* CdSe (P63mc), Na substituting for Cd at the I2 intrinsic stacking fault on (0001), charge state -1, relative to its bulk site on the lower-energy side of the polar fault: PBEsol on rescaled r2SCAN geometries (VASP) (remark: not checked against measurements; uncertain by about 0.01 eV from the potential step across the fault) site energy at 0.4 Å from the fault center toward the cation face (cubic stacking) 0.036 eV, E_site (cubic stacking, 3.1 Å from the fault midplane toward the anion face) 0.054 eV, E_site at d = 4.0 Å from the fault center (cation-face side, hexagonal layer) 0.007 eV
* dimer-reconstructed Si(100)-(2×1) surface with each dimer atom capped by one H, etch step (*Si)Si(OH)3 + H2O(g) + H2O(g) → *SiH + H2O(g) + Si(OH)4(g) (H2O breaking the last Si-Si back bond, with a second H2O as the proton's relay; once the site has reacted with 2 H2O), in-plane supercell area: 1.18 nm2: r2SCAN+rVV10 d(Si–H) of the new bond in the product 1.48 angstrom
* surface reaction H2O_ads → OH_ads + H_ads on Ru(0001) with 6.9 × 10¹⁴ cm⁻² of preadsorbed CH3, periodic surface cell of 1.02 square nanometres: r2SCAN+rVV10//rev-vdW-DF2 (remark: the same calculation in rev-vdW-DF2 missed its lab check on clean surfaces' barriers) ETS − EIS, with the adsorbed reactant as initial state 0.62 eV, reverse activation energy relative to the separately adsorbed products 0.85 eV, change in transition-state energy from the clean surface, with both energies relative to the gas 0.01 eV
* a-Ga2O3, Ga atom (bonded to 4 O at 1.82 to 1.89 Å) (the 2nd highest in coupling of 4 such), defect-free, melt-quenched sample 8: HSE06 on r2SCAN geometries (remark: such values missed their lab check; a learned potential made the glass; the sign means little, as η is near 1) C_Q(⁷¹Ga) 18.6 MHz
* 4H-SiC, carbon-site sulfur next to silicon-site beryllium (S(C)–Be(Si)), 4H polytype, charge +1, spin 1/2, on the hexagonal site of Si and the quasi-cubic site of C, about C1 symmetry, nucleus: Si with 4 C at 1.87 to 1.89 Å, 1.87 Å from the atom with the most spin, the higher in isotropic coupling's size of 2 such: DD-PBE0 on HSE06 geometries net spin within the atom's Voronoi cell 0.004 electrons
* amorphous indium-zinc oxide (2:1 In:Zn), O atom (bonded to 2 In and 2 Zn; 2.62 Å from the defect) at interstitial H (charge -1; as H on metal; nearest metals Zn at 1.9 Å, In at 2.0 Å, Zn at 2.1 Å, Zn at 2.8 Å and In at 3.3 Å): LAK on r2SCAN geometries (remark: such values missed their lab check; a learned potential made the glass; usually not the lowest form at this charge) electric quadrupole coupling constant C_Q of the O-17 nucleus 2.28 MHz
* distorted form of the adsorbate-free c-TaN(100) surface, I atom (bonded to Ta of the surface; one of 2 alike) of reacted SiI4 (split into I2Si (on Ta) and 2 × I (on Ta)), adsorption density 0.65 nm⁻²: PBEsol ΔSCF on r2SCAN+rVV10 geometries (remark: not checked against measurements; the thin slab distorts; the surface is metastable, as it has a lower form; the slab is probably too thin, so it may be 0.4 eV off; other products may be lower) BE(I 3d5/2) + Φ(adsorbate-free surface) − BE(I 3d5/2, I bonded to Si in SiI4 gas) -3.70 eV
* amorphous In-Ga oxide (In:Ga = 3:1), O atom (bonded to 4 Ga at 1.88 to 2.28 Å), defect-free, quenched sample 6: HSE06 on r2SCAN geometries (remark: such values missed their lab check; a learned potential made the glass) electric quadrupole coupling constant C_Q of the O-17 nucleus 1.28 MHz
* monoclinic HfO2 (P21/c), N on O's site next to Sc on Hf's site, charge -1, spin 1/2, on the O site with 4 Hf at a mean 2.20 Å, about C1 symmetry, nucleus: Sc with 6 O at 2.02 to 2.24 Å and 1 N at 2.53 Å, part of the defect, 2.53 Å from the atom with the most spin: r2SCAN on HSE06 geometries (remark: this charge is never the stable one) net spin within the atom's Voronoi cell 0.025 electrons
* InAs (F-43m), cleavage along the (111) plane, cleaved between atomic layers 2.65 Å apart, one surface In-terminated and the other As-terminated: r2SCAN traction at a rigid opening displacement of 1.4 Å 8.98 GPa, traction at a rigid opening displacement of 1.9 Å 4.85 GPa, traction at a rigid opening displacement of 2.6 Å 1.74 GPa, traction at a rigid opening displacement of 3.6 Å 0.33 GPa
* monoclinic ZrO2 (P21/c), zirconium-site lanthanum (La(Zr)), charge +2, spin 3/2, about C1 symmetry, nucleus: O with 1 O at 2.10 Å and 4 Zr at 2.22 to 2.45 Å, 8.09 Å from the atom with the most spin: DD-PBE0 on HSE06 geometries (remark: a lower, rearranged state exists) ¹⁷O isotropic hyperfine coupling constant -22.8 MHz, ¹⁷O anisotropic hfi parameter (A∥ − a)/2 -24.3 MHz, CQ(¹⁷O) -7.22 MHz, net spin within the atom's Voronoi cell 0.452 electrons
* amorphous SiO2 film on amorphous InGaZnO4, O atom (bonded to 2 Si at 1.63 Å with an angle of 131°; 4.9 Å from the defect's centre; 5.5 Å into the amorphous SiO2 from the other interface) at an O vacancy (charge 0; 3.0 Å into the amorphous SiO2 from the interface) in a stack: HSE06 ΔSCF (remark: atoms' shifts narrowly missed their lab check; one small model of the interface) O 1s chemical shift relative to the same atom in the absence of the defect -0.04 eV
* ZrSi2 (Cmcm), chromium diffusing by the vacancy mechanism, on Zr's site, paired with a Zr vacancy, axes c < a < b: r2SCAN net atomic charge of Cr from Bader analysis, lowest-energy state 0.73 e, magnetic moment of Cr in the lowest-energy state 2.55 Bohr magnetons, defect-induced volume change upon relaxation, lowest-energy state -17.1 Å3, minimum Cr-Si distance in the ground state 2.55 angstrom
* amorphous gallium-zinc oxide (5:1 Ga:Zn), O atom (bonded to 3 Ga at 1.82 to 1.88 Å), defect-free, melt-quenched sample 7: HSE06 on r2SCAN geometries (remark: such values missed their lab check; a learned potential made the glass) electric quadrupole coupling constant C_Q of the O-17 nucleus 5.60 MHz
* bixbyite In2O3 (Ia-3), Cd on In's site, charge 0, spin 1/2, on the In site with 6 O at a mean 2.19 Å, about C2 symmetry, nucleus: In with 6 O at 2.17 to 2.19 Å, 2.19 Å from the atom with the most spin, mean of 2 alike: DD-PBE0 on HSE06 geometries quadrupolar coupling constant CQ of ¹¹⁵In 157 MHz, net spin within the atom's Voronoi cell -0.002 electrons
* V substituting for Si close to the interface of SiO2 with the polar 4H-SiC surfaces, within the 4H-SiC layer, 1.3 Å from its C-polar (000-1) face adjoining SiO2 at interface 2, site bonded to 4 C: HISS (remark: one site in one model; includes a wider rearrangement of the stack; not converged with the cell's size) effective correlation energy U for defect charge q = -1 2.01 eV, effective correlation energy U for defect charge q = -2 -0.73 eV